Computed values

According to r²SCAN, Ca₃RhCu₃ (C2/m) has an ω_p of 2.94 eV, an rms Fermi velocity ⟨v_F²⟩^(1/2) of 4.26 ×10⁵ m/s, a product of electrical resistivity ρ and carrier mean free path λ of 27.0 ×10⁻¹⁶ Ω m², a minimum unscreened plasma frequency of 2.74 eV, a Drude plasma energy (maximum over directions) of 3.12 eV and a ρ_0λ along the best axis of 23.7 ×10⁻¹⁶ Ω m². According to r²SCAN, Na₂Sb₄O₇ (C2/c) has a slope of E_g versus pressure of -125 meV/GPa, a theoretical change in band gap per unit volumetric strain of 2.49 eV and a bulk modulus (K) of 19.9 GPa. At the r²SCAN level, HoNiSn (P6̄2m) shows a N(E_F) with SOC of 0.35 per eV per atom. According to r²SCAN, Sc₄Ir₂Ga (R3̄m) has a product of resistivity and electron mean free path along the least favourable axis of 22.4 ×10⁻¹⁶ Ω m².